Calculations on a neutral In vacancy (site 2 of 2) in In2AlSb3 (space group Pmmn) (24-atom cell) with LDA yield a DOS within ~0.4 eV of E_F of 0.439 states/eV per atom.